NiIr2Ga3 (space group P4/mmm) by DFT (r2SCAN) -> average QTAIM atomic volume of Ni 12.1 Å³, average QTAIM atomic volume of Ir 18.0 Å³, average QTAIM atomic volume of Ga 10.5 Å³
Cs3Dy2ScTe6 (space group C2/m, #12) by r2SCAN+rVV10 -> mean atomic volume 37.6 Å3/atom
NaLiBe2F6 (space group C2/c, #15) by DFT (r2SCAN) -> density of states effective mass for electrons 0.67 m_0, conduction band effective density of states N_c at 300 K 1.4e+19 cm⁻³, gap to the next-higher conduction band 2.85 eV, hole effective mass 13 m_0, valence band DOS mass 20 m_0, effective density of states in the valence band at 300 K 2.2e+21 cm⁻³
RbBaNpO4 (space group I4mm, #107) by r2SCAN+U -> ΔH_f -2.98 eV atom⁻¹
Cs5BiMo4O16 (space group C2/c, #15) by r2SCAN shifted to the HSE06 gap -> absorption threshold for vertical transitions at α = 1 μm⁻¹ 4.87 eV, theoretical absorption onset relative to the band gap 0.00 eV, absorption threshold for vertical transitions at α = 10 μm⁻¹ 5.00 eV, linear absorption coefficient (direct transitions, 589 nm) 0.00 per μm, theoretical maximum power conversion efficiency of a 0.5 μm thick solar cell from direct absorption 0.0 %
SrCaNi2 (space group Amm2) by DFT (r2SCAN) -> average Bader charge of Sr 1.21 e, average Bader charge of Ca 1.26 e, average Bader charge of Ni -1.23 e
CaCu5-type YNi5 by DFT (r2SCAN) -> optical absorption per unit volume of a small spherical particle in water between 400 and 700 nm 16 μm²/μm³, optical absorption per unit volume of a small spherical particle in water between 700 and 1350 nm 4.2 μm²/μm³
Ti3SiC (space group Cmcm, #63) by DFT (r2SCAN) -> plasma frequency 3.85 eV, root mean square (RMS) electron velocity on the Fermi surface 3.51 ×10⁵ m/s, product of electrical resistivity ρ and carrier mean free path λ 12.4 ×10⁻¹⁶ Ω m², minimum plasma frequency 2.60 eV, largest principal plasma frequency 5.31 eV, figure of merit ρλ along the optimal transport axis 6.68 ×10⁻¹⁶ Ω m²
K2LiPaO4 (space group P2/m, #10) by DFT (r2SCAN) -> occupation n_3p per K atom 5.9, barycentre of the filled part of the K 3p band referenced to the valence band edge E_v -12.76 eV, occupation n_6d per Pa atom 1.7, barycentre of the filled part of the Pa 6d band referenced to the valence band edge E_v -2.75 eV, occupation n_5f per Pa atom 1.6, barycentre of the filled part of the Pa 5f band referenced to the valence band edge E_v -1.44 eV
Y2ScAl6 (space group P6/mmm) by DFT (r2SCAN) -> occupation n_4d per Y atom 2.4, centre of gravity of the occupied Y 4d states with respect to the Fermi energy -2.11 eV, occupation n_3d per Sc atom 1.9, centre of gravity of the occupied Sc 3d states with respect to the Fermi energy -1.58 eV, occupation n_3p per Al atom 2.2, centre of gravity of the occupied Al 3p states with respect to the Fermi energy -2.90 eV
NpI4 (space group C2/c, #15) by r2SCAN+rVV10 -> splitting between the top valence band and the next same-spin band 0.06 eV
YNi2Zn4 (space group P4_2/mnm, #136) by DFT (r2SCAN) -> 11 component of the elastic stiffness tensor in Voigt notation 142 GPa, 12 component of the elastic stiffness tensor in Voigt notation 97.8 GPa, 13 component of the elastic stiffness tensor in Voigt notation 92.7 GPa, 33 component of the elastic stiffness tensor in Voigt notation 177 GPa, 44 component of the elastic stiffness tensor in Voigt notation 46.2 GPa, 66 component of the elastic stiffness tensor in Voigt notation 50.0 GPa
SrMg5Cu2 (space group Immm) by DFT (r2SCAN) -> reflectance at a wavelength of 450 nm 72 %, reflectance at a wavelength of 550 nm 75 %, reflectance at a wavelength of 633 nm 76 %, reflectance at a wavelength of 650 nm 76 %
Ba2Au3AlSn4 (space group P-4m2, #115) by DFT (r2SCAN) -> average Bader charge of Ba 1.30 e, average Bader charge of Au -1.04 e, average Bader charge of Al 0.84 e, average Bader charge of Sn -0.08 e
Tl2CoNp3O12 (space group C2/m) by DFT (r2SCAN) -> ΔH_f -2.29 eV atom⁻¹
Nd2Co15Ga2 (space group R-3m) by DFT (r2SCAN) -> bulk modulus 153 GPa
Ca2PdCu3Ge4 (space group P-4m2) by DFT (r2SCAN) -> λ at the reflectance dip 430 nm, dip reflectivity R_dip 29 %
Ca6Sn2NH (space group Fm-3m, #225) by DFT (r2SCAN) -> average QTAIM atomic volume of Ca 15.2 Å³, average QTAIM atomic volume of Sn 56.5 Å³, average QTAIM atomic volume of N 18.4 Å³, average QTAIM atomic volume of H 13.5 Å³
CaMnPdAs2 (space group I-4m2, #119) by DFT (r2SCAN) -> V_zz(Ca) -0.28 ×10²¹ V/m², Ca quadrupolar asymmetry parameter η_Q 0.00, abs(C_Q) for Ca 0.277 MHz, Ca NQR frequency ν_NQR (highest line) 0.059 MHz, V_zz(Mn) 0.61 ×10²¹ V/m², Mn quadrupolar asymmetry parameter η_Q 0.00
BiGaTeO6 (space group P312, #149) by DFT (r2SCAN) -> hole effective mass in the ab plane 0.80 m_0, hole effective mass along c 0.50 m_0
Rb2PuI4Br2 (space group C2/m, #12) by r2SCAN+U -> barycentre of the filled part of the I 5p band referenced to the valence band edge E_v -1.16 eV, occupation n_4p per Br atom 5.4, barycentre of the filled part of the Br 4p band referenced to the valence band edge E_v -1.78 eV
Ni14CuAl (space group Amm2, #38) by DFT (r2SCAN) -> abs(C_Q) for Al 1.86 MHz, Al NQR frequency ν_NQR (highest line) 0.556 MHz
KNaBeF4 (space group P2_1/m, #11) by DFT (r2SCAN) -> average Bader charge of K 0.91 e, average Bader charge of Na 0.91 e, average Bader charge of Be 1.77 e, average Bader charge of F -0.90 e
SrRhSb (space group P2_1/c, #14) by r2SCAN+rVV10 -> imaginary part of the interband dielectric function at 0.5 eV 22, imaginary part of the interband dielectric function at 0.75 eV 25, imaginary part of the interband dielectric function at 1 eV 32, imaginary part of the interband dielectric function at 1.25 eV 27, imaginary part of the interband dielectric function at 1.5 eV 19, imaginary part of the interband dielectric function at 2 eV 15